First-principles data

substrate-free HfO$_{2}$ film with a thickness of 8 cation layers, cut parallel to the (101) plane of the polar Pca21 crystal, P ∥ c, 3 × (O → 2 F) per face, 36 Å² cell
functional: r2SCAN+rVV10
remark: not checked against measurements; it may have no barrier to the lower form; only metastable
layer-averaged cation Bader charge (cation layer 1, numbered from the positive face of the polarisation): 2.69 e
layer-averaged cation Bader charge (cation layer 2, numbered from the positive face of the polarisation): 2.70 e
layer-averaged cation Bader charge (cation layer 3, numbered from the positive face of the polarisation): 2.66 e
layer-averaged cation Bader charge (cation layer 4, numbered from the positive face of the polarisation): 2.66 e
layer-averaged cation Bader charge (cation layer 5, numbered from the positive face of the polarisation): 2.66 e
layer-averaged cation Bader charge (cation layer 6, numbered from the positive face of the polarisation): 2.68 e

substrate-free Hf$_{0.5}$Zr$_{0.5}$O$_{2}$ film with a thickness of 8 cation layers, cut parallel to the (101) plane of the polar Pca21 crystal, polar axis c, Hf and Zr in alternate planes, at -3% biaxial strain, bare, faces named by its polarization as cut
functional: r2SCAN+rVV10
remark: not checked against measurements; the film left that phase as it relaxed, and what it became depends on the search
layer-averaged cation Bader charge (cation layer 1, numbered from the positive face of the polarisation): 2.60 e
layer-averaged cation Bader charge (cation layer 2, numbered from the positive face of the polarisation): 2.65 e
layer-averaged cation Bader charge (cation layer 3, numbered from the positive face of the polarisation): 2.67 e
layer-averaged cation Bader charge (cation layer 4, numbered from the positive face of the polarisation): 2.67 e
layer-averaged cation Bader charge (cation layer 5, numbered from the positive face of the polarisation): 2.67 e
layer-averaged cation Bader charge (cation layer 6, numbered from the positive face of the polarisation): 2.67 e